crystal; symmetry; system; method; remark; result
methylated a-SiO2 (SiOCH model) with 2.8 Si-CH3 and 1.4 OH per nm²; -; "reaction O-H* + Ru(EtCp)(dmpd) → O-Ru(EtCp)* + Hdmpd (Ru(EtCp)(dmpd) = (2,4-dimethylpentadienyl)(ethylcyclopentadienyl)ruthenium) at a full inhibitor layer of acetic acid (bound by AcOH + OH* → C2H3O2* + H2O; 0.7 per nm²), A = 1.45 nm² per cell"; ωB97M-V//r²SCAN+rVV10; "not checked against measurements; one patch of a glass that a learned potential made; the slab may have a lower form"; "E(adsorbed products) − E(separated reactants) 0.23 eV; E(separated products) − E(separated reactants) 1.56 eV"
MnP-type NiSi; Pnma; Ga on Si's site; PBEsol; not checked against measurements; "lowest principal value of the force dipole tensor (positive when it dilates the crystal) 1.9 eV; intermediate eigenvalue of the elastic dipole tensor (positive for lattice expansion) 2.2 eV; maximum eigenvalue of the elastic dipole tensor P_ij (positive = expansive) 3.1 eV"
the gas-phase reaction Ir(hfac)(CO)2 → Ir(hfac)(CO) + CO; -; hfac: hexafluoroacetylacetonato; a collision-limit estimate on ωB97M(2)//PBE0-D3(BJ); not checked against measurements; "log10 k_∞ (s⁻¹), upper bound, 200 °C -13.9; log10 k_∞ (s⁻¹), upper bound, 300 °C -8.2; log10 k_∞ (s⁻¹), upper bound, 400 °C -4.3"
adsorbed NH on Si-terminated NiSi2(111); -; -; optB88-vdW//rev-vdW-DF2; the same calculation in rev-vdW-DF2 missed its lab check; formation energy ΔE_f with respect to gaseous NH3 and H2 0.28 eV
interstitial H near the interface of amorphous Al2O3 on amorphous InGaZn4O7; -; 1.5 Å into the amorphous Al2O3 from interface 2, bonded to 1 O at charge +1, bonded to 2 In at charge -1, Fermi level at the VBM of amorphous InGaZn4O7, against H2 molecules; HISS; "one site in one model; its depth differs with its charge; not checked against measurements"; formation energy of the -1 charge state 4.54 eV
diamond cubic Si; Fd-3m; substitutional C atom neighboring interstitial C (C_Si–C_i), charge -1, spin 1/2, about C2v symmetry, nucleus: C with 1 C at 1.44 Å and 2 Si at 1.85 Å, part of the defect, 1.44 Å from the atom with the most spin; r²SCAN on HSE06 geometries; in a test radical the isotropic part was over 25% off the all-electron value; "¹³C Fermi contact term a -12.9 MHz; axial component b of the carbon-13 hyperfine tensor (A∥ = a + 2b) 1.50 MHz"
H loss from Ta(NH3)* to give Ta(NH2)* and H* on the N-terminated (10-11) facet of epsilon-TaN; -; -; harmonic transition-state theory on RPBE//rev-vdW-DF2; the barrier may be too low, as DFT didn't follow the whole path; "base-10 logarithm of the forward reaction rate constant in s⁻¹ at 200 °C 10.1; base-10 logarithm of the forward reaction rate constant in s⁻¹ at 300 °C 10.5; base-10 logarithm of the forward reaction rate constant in s⁻¹ at 400 °C 10.8; 300 °C reverse rate constant per site at unit coverages, log10(k/s⁻¹) 0.6"
entrance-channel complex of the gas-phase NbBr5 + CH3 → NbBr4 + CH3Br abstraction; -; 2S+1 = 2; PBE0-D3(BJ)//ωB97X-D3(BJ); not checked against measurements; H_rel (298 K, separated reactants as zero) -23.2 kJ mol⁻¹
vitreous ZrO2; -; reaction Zr-O + NH3 → Zr-NH2 + H-O of one molecule with one Zr-O bond, local geometry of one bond selected for a low transition state: length 2.02 Å, Zr–O–Zr angles involving it 130° and 132°, 6 O nearest neighbours at the attacked Zr, 3 Zr at the leaving O; PBE0-D3(BJ) on r²SCAN+rVV10 geometries; "a learned potential made the glass; the attacked bond doesn't fully break"; "calculated gamma-point energy gap of the simulation cell at the TS geometry 5.89 eV; calculated band gap E_g of the simulation cell (Γ point, product) 5.92 eV"
cubic W; Im-3m; aluminum atoms randomly occupying tungsten lattice sites, 12.0 defects per 100 lattice sites; PBEsol; -; "shortest Al–Al distance 2.71 angstrom; minimum interatomic distance r_min for Al-W pairs 2.69 angstrom; shortest W–W distance 2.62 angstrom"
OH adsorbed on Co/Si-terminated CoSi2(110); -; in-plane cell area 1.21 nm²; rev-vdW-DF2; "not checked against measurements; the surface itself rearranges; may be far too high, as forms that rebuild the surface were set aside"; E_f per adsorbate at 14.0 nm⁻² (average, referenced to H2O(g) and H2(g)) -0.79 eV
zinc blende Ge0.5Si0.5; F-43m; substitutional La impurity at the Ge site (LaGe), chemically ordered cell, net defect charge -1, La relaxes to a quasi-interstitial position next to its vacated site; HSE06; "from a small supercell, whose images affect the defect strongly; rough, as an atom is too loosely held to be harmonic"; "La–Si stretching force constant for the 2 nearest Si atoms among the neighbors of La and of its initial site 6.7 eV/Å²; stretching constant k(La–Si) for the 3rd nearest Si among atoms neighboring La or its starting site 4.0 eV/Å²; longitudinal spring constant between lanthanum and its nearest germanium atom among the neighbors of its relaxed and initial positions 3.4 eV/Å²; longitudinal spring constant between lanthanum and its 4th nearest silicon atom among the neighbors of its relaxed and initial positions 3.7 eV/Å²"
w-Al0.67Sc0.33N(0001) capacitor (Rh(110) electrodes, shorted, V = 0); -; t_FE = 8 cation layers, ordered alloy (minority-cation zigzag chains), Rh (fcc) strained to the FE, abrupt interfaces, single domain; PBEsol with a finer k-mesh on r²SCAN+rVV10 geometries; "the same calculation in r2SCAN+rVV10 missed its lab check; the electrode is strained by up to 5.0%; includes any change in the interface's bonding"; ΔΦ_B for electrons (P away from electrode − P toward electrode) 0.83 eV
AlMe2(OiPr) adsorbed on TiN(111), with a full layer of NH in the places of the next N; -; adsorbed as the whole molecule, 1.08 per square nanometre; vdW-DF2; "not checked against measurements; an idealized termination; counts from the monomer, though the vapour can be largely dimers"; E_slab+ads − E_slab − E_ads,free -0.80 eV
wurtzite ZnO with 25% Li and 25% B on the cation sublattice; -; zero stress, one Zn24Li12B12O48 special quasirandom structure (SQS), single-domain; r2SCAN; not checked against measurements; "piezoelectric tensor component e33 0.97 C/m2; piezoelectric tensor component e31 -0.79 C/m2; piezoelectric tensor component e15 -0.34 C/m2; effective piezoelectric stress coefficient e31,f of a clamped film -1.28 C/m2"
wurtzite AlN; P6_3mc; substitutional As impurity at the N site (AsN), charge +2, spin 1, about Cs symmetry, nucleus: N with 4 Al at 1.85 to 1.91 Å, 3.13 Å from the atom with the most spin, mean of 2 alike; r²SCAN on HSE06 geometries; in a test radical the isotropic part was over 25% off the all-electron value; "¹⁴N isotropic hyperfine coupling constant 5.41 MHz; axial part b of the ¹⁴N hyperfine interaction (A∥ = a_iso + 2b) 2.84 MHz"
interstitial H at the coincidence interface of tetragonal MoSi2(110) with Ru(0001); -; A = 1.24 nm² per solute, coincidence lattice of 7:19 surface meshes, azimuthal rotation 4.2°, Ru strained by 1.6% and 1.3%; r2SCAN; "this method missed its lab check; an idealized interface, with no sites tried inside the Ru; the conductor would break within itself first"; "change in Griffith work of interfacial separation per solute atom (Rice-Wang, negative if embrittling), solute on the ruthenium fracture surface -0.85 eV; change in work of separation per area for cleavage that leaves the solute on ruthenium -0.11 J m⁻²"
rutile (O2Ti); -; interstitial H (H_i), charge 0, spin 1/2, about C1 symmetry, nucleus: O with 3 Ti at 1.88 to 1.98 Å, 1.98 Å from the atom with the most spin; DD-PBE0 on HSE06 geometries; -; "isotropic hyperfine parameter a for ¹⁷O 6.41 MHz; ¹⁷O anisotropic hfi parameter (A∥ − a)/2 -3.45 MHz; ¹⁷O C_Q 1.07 MHz; Voronoi spin population of the atom 0.018 electrons"
Zr4Al3; P6/mmm; r2SCAN structure; r2SCAN; -; mean Fermi velocity v_F 5.45 ×10⁵ m/s
Cd-substituted GaN (P63mc, Ga-site dopant fraction 2.08%, dopant density 9.2×10²⁰ cm⁻³); -; neutral dopants in a periodic supercell, undoped r2SCAN lattice parameters, without SOC; LAK on r²SCAN geometries; the same calculation in HSE06 missed its lab check; calculated doping-induced band gap change between the host-like band edges -0.087 eV
formation of the H⁺ fragment ion from gaseous InHFCl⁺ by neutral loss of InFCl; -; -; ωB97M-V//ωB97X-D3(BJ); not checked against measurements; energy of dissociation at 0 K 5.40 eV
amorphous In-Ga-Zn oxide (In:Ga:Zn = 10:1:1); -; "O atom (bonded to 3 In and 1 Ga; 3.17 Å from the defect) at an O vacancy (charge 0; the missing O was bonded to 4 In; nearest metals In at 1.7 Å, In at 2.3 Å, In at 2.6 Å, In at 2.7 Å and Ga at 3.4 Å)"; r2SCAN; "such values missed their lab check; a learned potential made the glass; it may ionize in a larger cell"; "nuclear quadrupole coupling constant C_Q of ¹⁷O 2.29 MHz; electric field gradient asymmetry parameter 0.63"
bare rutile SnO2(110); -; ordered monolayer of the thiol C12H26S (R-SH → RS* + H*, R = dodecyl, H* on a surface anion); r²SCAN+rVV10 on rev-vdW-DF2 geometries; "not checked against measurements; sensitive to the slab's thickness; a small difference, which magnifies errors"; ΔE per added molecule (2.33 → 3.11 molecules/nm², ΔE < 0 favorable) -2.4 eV
polar dissociation of an isolated GeOBr molecule to GeBr⁺ and O⁻ by electron impact; -; -; r²SCAN-D4//ωB97X-D3(BJ); not checked against measurements; thermochemical reaction threshold ΔE(0 K) 10.23 eV